r²SCAN+rVV10 predicts that the band of the rock of SiH2 bonded to C and Si (mixed with the motion of the slab's own bonds; one mode per cell) at the reacting site before the step SiH2CH3* → SiH* + CH4(g) (at two bonded surface atoms (Si-SiH2CH3 and Si-H)) on Si(110) covered with hydrogen except at the reacting site (1.3 nm² surface cell) (remark: less sure, as it couples to atoms that were held) has a harmonic vibrational frequency of 444 cm-1 and an ω_harm (D in place of H) of 374 cm-1. GGA-PBEsol gives the band of the symmetric C-H stretch of CH2 bonded to two C (mixed with the symmetric C-H stretch of CH3 bonded to O; one mode per cell) at the reacting site after the step O-H* + Si(nPr)(OMe)3 → O-Si(nPr)(OMe)2* + MeOH on a-SiO2 with 4.1 surface OH sites per nm² (1.5 nm² surface cell) (remark: such values missed their lab check in r2SCAN+rVV10; one small patch, and a learned potential made the glass; the product may have lower forms) a harmonic vibrational frequency of 2942 cm-1.